DFT results

crystal & symmetry & system & method & substitution energy E$_{sub}$ [eV] \\
\hline
Pt2HgSe3 & P-3m1 & Ga substituting for Pt (4-fold site), 1 in 12 & PET-OMAD-S (machine-learned potential) & 0.39 \\
bcc Fe & Im-3m & Pt substituting for Fe, 1 in 32 & SevenNet-l3i5 (machine-learned potential) & -1.42 \\